When a (11-20) slab of Ti3VC2Sb2 (No. 156) (8.0 Å film) is calculated with HSE06, the density of electronic states g(E) within roughly 0.2 eV on either side of the Fermi level is 0.272 states/eV per atom.

We ran r2SCAN+rVV10 on the (110) surface of ZrCuGa (F-43m) (6.3 Å film) and found that its density of electronic states g(E) within roughly 0.2 eV on either side of the Fermi level is 0.760 states/eV per atom.

When CsKPt2O4 (Amm2) is calculated with r2SCAN, the density of electronic states g(E) within roughly 0.2 eV on either side of the Fermi level is 0.566 states/eV per atom.

When a (110) thin film of Fe5O8 (about 10 Å thick) is calculated with r2SCAN, the density of electronic states g(E) within roughly 0.2 eV on either side of the Fermi level is 0.216 states/eV per atom, the degree of spin polarisation around EF is -99.79 % and the largest atomic spin magnetic moment is 3.840 μ_B.

When a (10-11) slab of CoCu6 (No. 166) (10.8 Å film) is calculated with PBEsol, the density of electronic states g(E) within roughly 0.2 eV on either side of the Fermi level is 0.515 states/eV per atom, the degree of spin polarisation around EF is -38.89 % and the largest atomic spin magnetic moment is 1.658 μ_B.

We ran optPBE-vdW on Y2PdCuAl4 (No. 38) and found that its density of electronic states g(E) within roughly 0.2 eV on either side of the Fermi level is 0.313 states/eV per atom.

We ran vdW-DF3-opt2 on a (101) thin film of Ti2Ni (about 14 Å thick ({310} on the underlying cubic axes)) and found that its density of electronic states g(E) within roughly 0.2 eV on either side of the Fermi level is 0.974 states/eV per atom.

We ran AM05 on a (010) slab of CaLaO4 (No. 8) (8.0 Å film) and found that its density of electronic states g(E) within roughly 0.2 eV on either side of the Fermi level is 1.015 states/eV per atom.

We ran HSE06 on a (010) slab of VCr5 (No. 65) (18.0 Å film) and found that its density of electronic states g(E) within roughly 0.2 eV on either side of the Fermi level is 0.436 states/eV per atom.

When the (110) surface of Ba3MgAg2 (P4/mmm) (8.6 Å film) is calculated with r2SCAN+SOC (remark: doubtful), the density of electronic states g(E) within roughly 0.2 eV on either side of the Fermi level is 1.077 states/eV per atom.

We ran HSE12s on a (0001) thin film of NiCu2Al2 (about 10 Å thick (on the ordered crystal's own axes), with Mn for the outermost Al) and found that its density of electronic states g(E) within roughly 0.2 eV on either side of the Fermi level is 0.473 states/eV per atom, its degree of spin polarisation around EF is -43.89 % and its largest atomic spin magnetic moment is 4.341 μ_B.

We ran PBEsol on a (10-10) slab of IrRh2NiAl4 (No. 166) (6.0 Å film) and found that its density of electronic states g(E) within roughly 0.2 eV on either side of the Fermi level is 0.287 states/eV per atom.

We ran HSE06 on a (110) slab of HfTiPdCu (No. 99) (6.8 Å film) and found that its density of electronic states g(E) within roughly 0.2 eV on either side of the Fermi level is 0.487 states/eV per atom.

We ran PBEsol on the (001) surface of Fe2Ni (Pnma) (11.3 Å film) and found that its density of electronic states g(E) within roughly 0.2 eV on either side of the Fermi level is 1.159 states/eV per atom, its degree of spin polarisation around EF is -41.38 % and its largest atomic spin magnetic moment is 2.870 μ_B.

When the (010) surface of CaMg3Zn (P21/m) (6.4 Å film) is calculated with BEEF-vdW (remark: doubtful), the density of electronic states g(E) within roughly 0.2 eV on either side of the Fermi level is 0.570 states/eV per atom.

When a (110) film of SrMgLaIn (about 14 Å thick, with Pb for the outermost In) is calculated with HSE06, the density of electronic states g(E) within roughly 0.2 eV on either side of the Fermi level is 0.605 states/eV per atom.